Relaxed structures from a DFT study of C on As's site at the Ga core of the Frank partial of vacancy type in GaAs (F-43m)

They can include metastable forms and reference structures, such as a clean host or a free molecule. Learned potentials proposed many of the starting structures, and made any amorphous part.

The defect in the dipole's cell (As307CGa308, charge -1), relaxed in r2SCAN:
616
Lattice="21.3215 -21.2769 -1.8854 20.0624 21.2769 1.9412 0 0 16.0337" pbc="T T T"
Ga 26.286 -11.029 0.031
As 26.29 -8.571 0.037
Ga 28.53 -7.582 0.017
As 33.067 -7.451 0.035
Ga 7.866 -6.641 0.041
As 28.502 -5.173 0.04
Ga 24.015 -4.526 0.044
As 7.916 -4.169 0.03
Ga 30.546 -3.843 0.038
As 35.276 -3.737 0.05
Ga 10.28 -3.615 -0.033
Ga 3.352 -2.957 0.028
Ga 26.367 -1.183 0.006
As 3.493 -0.471 0.041
As 37.697 -0.358 0.047
As 19.099 -18.346 0.087
Ga 21.486 -17.58 0.091
As 21.579 -15.116 0.071
Ga 23.936 -14.333 0.06
Ga 16.936 -14.105 0.075
As 23.968 -11.869 0.051
As 16.997 -11.639 0.069
Ga 19.343 -10.947 0.064
Ga 12.427 -10.405 0.075
As 19.38 -8.497 0.063
As 12.447 -7.949 0.088
Ga 21.702 -7.746 0.054
Ga 14.815 -7.389 0.059
Ga 35.272 -6.262 0.052
As 21.715 -5.302 0.056
As 14.853 -4.957 0.062
Ga 17.2 -4.325 0.07
Ga 37.633 -2.855 0.054
As 24.111 -2.096 0.054
As 17.259 -1.906 0.094
Ga 29.494 -1.683 0.124
Ga 19.577 -1.169 0.08
Ga 12.709 -0.593 0.096
As 26.405 1.187 0.149
Ga 14.968 2.116 0.219
As 12.611 1.739 0.87
Ga 9.473 7.578 1.789
As 7.359 6.19 1.94
As 14.096 7.656 1.926
As 9.531 10.037 1.879
Ga 11.687 11.34 1.914
Ga 27.458 -14.282 2.036
As 27.473 -11.779 2.042
Ga 29.685 -10.607 2.018
As 29.756 -8.144 2.035
Ga 25.153 -7.748 2.044
Ga 31.892 -6.771 2.043
As 25.157 -5.296 2.045
Ga 27.399 -4.325 2.044
As 31.881 -4.267 2.042
As 4.505 -3.835 2.031
Ga 6.894 -3.166 2.033
Ga 34.047 -2.936 2.047
As 7.172 -0.65 2.022
As 34.036 -0.31 2.04
Ga 4.81 0.319 2.02
Ga 38.94 0.45 2.049
Ga 31.817 0.978 2.042
As 4.967 2.822 2.01
As 32.145 3.461 2.016
Ga 7.375 3.612 2.018
Ga 34.525 4.022 2.019
As 18.548 4.521 2.047
Ga 27.637 4.941 2.02
Ga 20.84 5.294 2.037
As 34.642 6.511 2.009
As 27.72 7.37 1.995
As 20.852 7.736 1.994
Ga 30.098 7.857 2.003
Ga 23.168 8.469 1.996
Ga 16.343 8.581 1.964
As 30.124 10.317 1.996
As 23.191 10.915 1.979
As 16.31 11.023 1.95
Ga 25.528 11.603 1.984
Ga 18.616 11.862 1.964
As 25.563 14.052 1.974
As 18.637 14.319 1.954
Ga 20.978 15.099 1.964
As 21.043 17.561 1.957
As 22.676 -18.407 2.1
Ga 17.928 -17.495 2.09
As 25.116 -15.144 2.067
As 18.057 -15.014 2.078
Ga 20.418 -14.275 2.076
As 20.478 -11.81 2.067
As 13.536 -11.351 2.067
Ga 22.814 -11.035 2.058
Ga 15.889 -10.723 2.072
As 22.844 -8.576 2.055
As 15.921 -8.27 2.074
As 8.96 -7.567 2.052
Ga 18.27 -7.62 2.068
Ga 11.309 -6.963 2.062
As 18.304 -5.184 2.074
As 11.326 -4.478 2.069
Ga 20.62 -4.444 2.065
Ga 13.736 -4.113 2.067
As 20.71 -2.011 2.069
As 27.697 -1.879 2.06
As 13.712 -1.717 2.076
Ga 23.016 -1.223 2.078
Ga 16.092 -1.075 2.083
As 23.11 1.194 2.093
As 16.268 1.316 2.094
Ga 18.538 2.091 2.066
As 25.331 4.257 2.072
Ga 14 5.262 2.129
Ga 25.517 1.823 2.425
As 11.573 4.75 2.537
As 12.754 1.501 3.387
As 10.85 6.888 3.664
Ga 12.9 8.281 3.908
As 12.892 10.714 3.926
As 15.148 14.248 3.944
As 17.5 17.596 3.947
As 19.962 20.875 3.947
Ga 26.275 -11.028 4.047
As 26.283 -8.568 4.049
As 12.447 -7.94 4.042
Ga 28.51 -7.554 4.03
As 33.072 -7.463 4.045
As 28.495 -5.154 4.04
Ga 30.551 -3.848 4.046
As 35.276 -3.738 4.049
Ga 3.352 -2.96 4.027
Ga 29.533 -1.672 3.993
As 3.498 -0.475 4
Ga 1.157 0.395 3.995
Ga 35.336 0.506 4.031
As 30.389 0.57 4.012
Ga 21.88 1.996 4.044
Ga 15.053 2.111 4.03
As 8.556 2.617 4.046
As 35.609 3.04 4.025
Ga 3.745 3.655 3.995
As 28.69 4.057 4.016
As 21.933 4.44 4.038
Ga 31.078 4.431 4.027
Ga 24.249 5.181 4.04
Ga 17.44 5.343 4.048
As 31.184 6.902 4.011
Ga 33.549 7.46 4.014
As 24.275 7.614 4
As 17.444 7.777 3.989
Ga 26.61 8.277 3.981
Ga 19.743 8.581 3.999
As 26.642 10.712 3.982
As 19.752 11.03 3.975
Ga 29.016 11.248 3.996
Ga 15.133 11.77 3.954
Ga 22.08 11.788 3.982
As 22.121 14.248 3.971
Ga 24.474 14.967 3.981
Ga 17.466 15.126 3.956
Ga 19.868 18.396 3.956
As 19.101 -18.347 4.098
Ga 21.487 -17.583 4.105
As 21.577 -15.118 4.083
Ga 23.933 -14.337 4.074
Ga 16.936 -14.106 4.078
As 23.961 -11.871 4.064
As 17.001 -11.639 4.073
Ga 19.348 -10.94 4.071
Ga 12.431 -10.397 4.056
As 19.392 -8.487 4.069
Ga 21.717 -7.727 4.061
Ga 14.812 -7.371 4.083
Ga 7.858 -6.638 4.057
Ga 35.274 -6.264 4.058
As 21.745 -5.277 4.063
As 14.841 -4.934 4.093
Ga 24.053 -4.48 4.052
Ga 17.193 -4.324 4.077
As 7.901 -4.163 4.062
Ga 37.632 -2.854 4.062
As 24.198 -2.037 4.059
As 17.253 -1.906 4.068
Ga 19.569 -1.166 4.058
Ga 12.713 -0.785 4.136
Ga 26.367 -0.831 4.066
As 37.695 -0.357 4.051
Ga 8.248 0.114 4.148
C 26.369 1.138 4.116
As 19.573 1.263 4.094
As 15.176 4.505 4.09
Ga 10.27 -3.64 4.175
Ga 11.034 3.094 4.251
Ga 28.228 1.747 4.664
As 10.355 -1.22 4.816
Ga 25.356 1.783 5.757
Ga 9.558 7.337 5.788
As 9.596 9.887 5.835
As 7.347 6.153 5.902
As 13.997 7.523 5.942
Ga 11.687 11.318 5.928
Ga 27.492 -14.303 6.049
As 27.488 -11.795 6.038
Ga 29.714 -10.651 5.96
As 29.768 -8.172 6.005
Ga 31.889 -6.768 6.04
Ga 27.4 -4.324 6.037
As 4.469 -3.851 6.04
Ga 34.056 -2.946 6.049
As 27.721 -1.885 6.026
Ga 22.987 -1.247 6.036
As 34.07 -0.331 6.027
Ga 4.663 0.34 6.03
Ga 31.85 0.885 5.989
As 23.015 1.173 6.019
As 4.95 2.823 5.999
As 32.143 3.41 6.016
Ga 7.376 3.604 6.018
Ga 34.514 4.016 6.024
As 25.356 4.255 5.991
Ga 27.654 5.048 5.988
Ga 20.823 5.282 6.034
As 34.642 6.506 6.02
As 27.706 7.448 5.999
As 20.864 7.727 5.998
Ga 30.098 7.872 6.006
Ga 16.255 8.512 5.983
Ga 23.178 8.468 6.003
As 30.129 10.328 6.002
As 23.192 10.913 5.99
As 16.285 10.976 5.964
Ga 25.534 11.582 5.994
Ga 18.595 11.839 5.976
As 25.562 14.037 5.988
As 18.628 14.303 5.964
Ga 20.97 15.091 5.972
As 21.042 17.555 5.961
As 22.687 -18.406 6.112
Ga 17.923 -17.494 6.096
As 25.134 -15.144 6.075
As 18.052 -15.012 6.085
Ga 20.413 -14.275 6.083
As 20.475 -11.81 6.076
As 13.533 -11.321 6.073
Ga 22.81 -11.034 6.066
Ga 15.893 -10.731 6.076
As 22.842 -8.575 6.064
As 15.925 -8.286 6.075
Ga 25.15 -7.744 6.052
As 8.972 -7.578 6.058
Ga 18.269 -7.625 6.074
Ga 11.357 -7.094 6.074
As 25.156 -5.294 6.057
As 18.298 -5.191 6.076
As 11.411 -4.664 6.082
Ga 20.612 -4.453 6.064
As 31.879 -4.261 6.051
Ga 13.748 -4.011 6.1
Ga 6.836 -3.167 6.063
As 20.675 -2.023 6.066
As 13.86 -1.566 6.143
Ga 16.212 -1.033 6.088
As 6.923 -0.635 6.083
Ga 38.947 0.448 6.056
As 16.07 1.369 6.137
Ga 18.407 2.105 6.082
As 18.518 4.532 6.071
Ga 13.903 5.074 6.077
As 12.112 3.431 6.388
Ga 28.545 1.809 7.16
As 10.385 -1.184 7.343
As 10.705 6.868 7.845
Ga 12.835 8.203 7.939
As 12.875 10.664 7.938
Ga 26.286 -11.028 8.046
As 26.291 -8.57 8.05
Ga 28.531 -7.583 8.021
As 33.066 -7.451 8.05
As 28.504 -5.173 8.03
As 7.916 -4.171 8.047
Ga 10.28 -3.616 7.984
Ga 3.352 -2.957 8.046
Ga 29.502 -1.679 7.954
Ga 8.334 0.209 7.963
Ga 1.155 0.397 8.033
As 30.481 0.519 7.997
Ga 35.323 0.507 8.041
As 26.343 1.164 7.967
As 19.609 1.258 8.043
Ga 21.922 2.007 8.03
As 8.586 2.825 8.046
As 35.604 3.039 8.029
Ga 3.766 3.655 8.004
As 28.719 4.095 7.968
As 21.935 4.441 8.034
Ga 31.101 4.467 8.001
Ga 24.253 5.133 7.982
As 31.201 6.929 8.01
Ga 33.56 7.487 8.018
As 24.281 7.579 7.999
As 17.453 7.776 7.984
Ga 26.611 8.257 8.023
Ga 19.75 8.575 7.992
As 26.638 10.695 8.007
As 19.753 11.025 7.981
Ga 29.008 11.24 8.005
Ga 15.113 11.755 7.959
Ga 22.078 11.784 7.99
As 15.142 14.241 7.952
As 22.113 14.241 7.98
Ga 24.461 14.956 7.986
Ga 17.463 15.124 7.964
As 17.502 17.596 7.955
Ga 19.875 18.398 7.964
As 19.987 20.877 7.955
As 19.097 -18.345 8.102
Ga 21.485 -17.58 8.107
As 21.578 -15.116 8.087
Ga 23.936 -14.332 8.076
Ga 16.937 -14.105 8.09
As 23.967 -11.869 8.066
As 16.997 -11.639 8.084
Ga 19.343 -10.948 8.08
Ga 12.427 -10.407 8.09
As 19.379 -8.498 8.079
As 12.446 -7.95 8.103
Ga 21.701 -7.749 8.07
Ga 14.814 -7.39 8.074
Ga 7.865 -6.643 8.057
Ga 35.271 -6.26 8.067
As 21.71 -5.307 8.07
As 14.851 -4.957 8.077
Ga 24.01 -4.533 8.061
Ga 17.199 -4.326 8.082
Ga 30.547 -3.84 8.058
As 35.273 -3.734 8.061
Ga 37.63 -2.853 8.069
As 24.102 -2.105 8.052
As 17.256 -1.907 8.105
Ga 19.574 -1.171 8.081
Ga 26.362 -1.202 8.058
Ga 12.71 -0.593 8.114
As 3.493 -0.471 8.058
As 37.687 -0.356 8.056
As 15.12 4.52 8.12
Ga 17.399 5.345 8.081
Ga 14.972 2.116 8.237
Ga 10.734 4.362 8.161
As 12.616 1.738 8.893
Ga 9.473 7.577 9.805
As 14.097 7.655 9.944
As 9.531 10.037 9.894
Ga 11.686 11.339 9.931
Ga 29.683 -10.605 10.03
As 29.753 -8.142 10.045
Ga 27.408 -4.371 10.046
As 4.505 -3.837 10.047
Ga 6.894 -3.167 10.049
As 7.171 -0.651 10.04
As 34.039 -0.308 10.044
Ga 4.81 0.319 10.037
Ga 31.832 0.989 10.013
Ga 25.3 1.935 10.03
As 4.967 2.821 10.027
As 32.141 3.471 10.022
Ga 7.376 3.612 10.035
Ga 34.525 4.023 10.03
As 25.305 4.343 10.035
Ga 27.652 4.899 10.008
Ga 20.843 5.291 10.041
As 7.359 6.19 9.956
As 34.644 6.512 10.023
As 27.725 7.341 10.01
As 20.855 7.732 10.008
Ga 30.099 7.855 10.017
Ga 23.175 8.452 10.002
Ga 16.345 8.579 9.983
As 30.122 10.315 10.011
As 23.194 10.903 9.993
As 16.311 11.022 9.969
Ga 25.53 11.596 10
Ga 18.617 11.86 9.982
As 25.563 14.047 9.991
As 18.638 14.317 9.972
Ga 20.979 15.097 9.984
As 21.044 17.559 9.975
As 22.674 -18.407 10.116
Ga 17.926 -17.495 10.105
As 25.115 -15.143 10.083
As 18.056 -15.015 10.094
Ga 20.417 -14.278 10.092
Ga 27.457 -14.281 10.052
As 20.476 -11.814 10.084
As 27.472 -11.779 10.057
As 13.543 -11.34 10.084
Ga 22.812 -11.041 10.073
Ga 15.895 -10.719 10.088
As 22.841 -8.584 10.071
As 15.921 -8.267 10.09
Ga 25.15 -7.758 10.058
As 8.96 -7.569 10.069
Ga 18.269 -7.622 10.084
Ga 11.309 -6.964 10.078
Ga 31.89 -6.771 10.056
As 25.151 -5.31 10.061
As 18.296 -5.186 10.088
As 11.327 -4.479 10.085
Ga 20.611 -4.453 10.077
As 31.88 -4.265 10.056
Ga 13.737 -4.113 10.083
Ga 34.045 -2.936 10.06
As 20.691 -2.018 10.08
As 27.726 -1.944 10.057
As 13.715 -1.717 10.093
Ga 22.999 -1.252 10.063
Ga 16.096 -1.075 10.098
Ga 38.935 0.451 10.059
As 22.991 1.174 10.067
As 16.282 1.316 10.108
Ga 18.558 2.087 10.074
As 18.552 4.518 10.061
Ga 14.003 5.261 10.147
As 11.575 4.749 10.555
As 12.766 1.502 11.409
As 10.85 6.888 11.681
Ga 12.9 8.282 11.925
As 12.891 10.714 11.943
Ga 28.512 -7.567 12.047
Ga 3.352 -2.96 12.043
Ga 29.525 -1.689 12.029
As 3.496 -0.475 12.015
Ga 1.154 0.396 12.009
As 30.519 0.503 12.044
Ga 35.34 0.51 12.041
Ga 15.07 2.11 12.049
As 35.606 3.043 12.04
Ga 3.745 3.655 12.011
As 28.729 4.105 12.049
Ga 31.114 4.467 12.046
As 31.205 6.929 12.028
Ga 33.567 7.475 12.031
As 24.279 7.607 12.018
As 17.449 7.773 12.006
Ga 26.618 8.263 11.994
Ga 19.748 8.575 12.016
As 26.644 10.701 11.997
As 19.754 11.026 11.992
Ga 29.016 11.246 12.012
Ga 15.132 11.771 11.97
Ga 22.085 11.776 12
As 15.146 14.249 11.959
As 22.124 14.239 11.988
Ga 24.474 14.965 11.997
Ga 17.465 15.126 11.972
As 17.499 17.596 11.962
Ga 19.867 18.396 11.972
As 19.959 20.875 11.961
As 19.098 -18.346 12.114
Ga 21.486 -17.584 12.121
As 21.576 -15.12 12.1
Ga 23.932 -14.338 12.091
Ga 16.937 -14.11 12.096
As 23.959 -11.874 12.081
As 16.998 -11.644 12.09
Ga 19.343 -10.95 12.088
Ga 26.273 -11.031 12.064
Ga 12.435 -10.393 12.074
As 26.282 -8.573 12.066
As 19.379 -8.501 12.086
As 12.449 -7.937 12.06
Ga 21.702 -7.753 12.078
As 33.068 -7.46 12.061
Ga 14.813 -7.37 12.1
Ga 7.859 -6.638 12.073
Ga 35.272 -6.264 12.073
As 21.712 -5.31 12.08
As 28.498 -5.172 12.058
As 14.841 -4.933 12.111
Ga 24.013 -4.54 12.068
Ga 17.193 -4.324 12.095
As 7.902 -4.163 12.078
Ga 30.552 -3.859 12.062
As 35.275 -3.737 12.063
Ga 37.631 -2.854 12.077
As 24.096 -2.11 12.075
As 17.254 -1.905 12.086
Ga 19.57 -1.168 12.078
Ga 26.36 -1.232 12.064
As 37.697 -0.356 12.064
As 26.38 1.149 12.083
As 19.58 1.262 12.117
Ga 21.883 2.011 12.081
As 8.559 2.617 12.063
As 21.926 4.445 12.058
As 15.182 4.504 12.108
Ga 24.236 5.175 12.062
Ga 17.448 5.339 12.067
Ga 10.271 -3.64 12.192
Ga 12.717 -0.785 12.153
Ga 8.249 0.114 12.164
Ga 11.039 3.093 12.269
As 10.357 -1.22 12.831
Ga 28.596 1.819 12.83
Ga 9.556 7.342 13.805
As 7.346 6.154 13.919
As 9.592 9.893 13.852
Ga 11.684 11.321 13.944
Ga 29.713 -10.648 13.981
As 29.766 -8.169 14.03
Ga 4.663 0.34 14.045
Ga 31.919 0.861 14.045
As 4.95 2.824 14.015
As 32.145 3.404 14.04
Ga 7.376 3.605 14.034
Ga 34.514 4.014 14.045
Ga 27.679 5.056 14.037
As 34.643 6.505 14.038
As 13.998 7.524 13.957
As 27.712 7.455 14.022
As 20.867 7.724 14.02
Ga 30.106 7.878 14.027
Ga 16.256 8.512 13.998
Ga 23.186 8.45 14.034
As 30.132 10.333 14.02
As 23.196 10.9 14.01
As 16.285 10.976 13.979
Ga 25.535 11.579 14.007
Ga 18.596 11.838 13.991
As 25.563 14.035 14.003
As 18.628 14.302 13.979
Ga 20.971 15.089 13.986
As 21.041 17.554 13.976
As 22.687 -18.406 14.129
Ga 17.924 -17.494 14.116
As 25.134 -15.144 14.093
As 18.052 -15.013 14.105
Ga 20.412 -14.277 14.102
Ga 27.492 -14.303 14.066
As 20.474 -11.813 14.094
As 27.487 -11.795 14.056
As 13.535 -11.318 14.091
Ga 22.808 -11.038 14.085
Ga 15.894 -10.73 14.094
As 22.839 -8.581 14.083
As 15.924 -8.285 14.093
Ga 25.148 -7.752 14.071
As 8.973 -7.576 14.076
Ga 18.268 -7.626 14.092
Ga 11.358 -7.092 14.092
Ga 31.888 -6.767 14.06
As 25.151 -5.304 14.073
As 18.294 -5.192 14.095
As 11.413 -4.662 14.1
Ga 20.608 -4.456 14.086
Ga 27.408 -4.362 14.067
As 31.879 -4.258 14.07
Ga 13.75 -4.01 14.119
As 4.469 -3.85 14.056
Ga 6.836 -3.167 14.079
Ga 34.064 -2.955 14.07
As 20.667 -2.023 14.091
As 27.745 -1.939 14.057
Ga 22.981 -1.259 14.085
Ga 16.216 -1.033 14.109
As 6.923 -0.635 14.099
As 34.117 -0.342 14.058
Ga 38.946 0.449 14.073
As 22.966 1.167 14.09
Ga 25.25 1.908 14.13
Ga 18.426 2.103 14.117
As 25.352 4.335 14.057
As 18.524 4.53 14.094
Ga 13.906 5.075 14.093
Ga 20.829 5.28 14.069
As 13.864 -1.565 14.161
As 16.084 1.37 14.16
As 12.113 3.434 14.406
Ga 28.588 1.817 15.308
As 10.385 -1.184 15.358
As 10.704 6.872 15.861
Ga 8.334 0.21 15.979
Ga 1.154 0.397 16.05
As 30.524 0.495 16.043
Ga 3.766 3.655 16.021
As 28.731 4.125 16.028
Ga 31.116 4.47 16.031
As 31.207 6.933 16.03
Ga 33.565 7.491 16.037
As 24.283 7.575 16.048
As 17.453 7.777 16
Ga 12.834 8.205 15.954
Ga 26.608 8.27 16.042
Ga 19.749 8.577 16.011
As 12.874 10.666 15.953
As 26.637 10.704 16.023
As 19.753 11.026 15.997
Ga 29.01 11.243 16.024
Ga 15.113 11.756 15.974
Ga 22.079 11.784 16.005
As 15.141 14.242 15.968
As 22.112 14.241 15.995
Ga 24.461 14.956 16.001
Ga 17.462 15.124 15.979
As 17.501 17.597 15.97
Ga 19.875 18.398 15.979
As 19.986 20.878 15.971
Ga 35.338 0.506 16.078
As 19.619 1.26 16.093
Ga 21.938 2.004 16.127
As 8.586 2.826 16.062
As 35.606 3.038 16.051
As 21.938 4.439 16.071
As 15.12 4.521 16.137
Ga 24.258 5.126 16.081
Ga 17.399 5.346 16.1
Ga 10.732 4.366 16.176
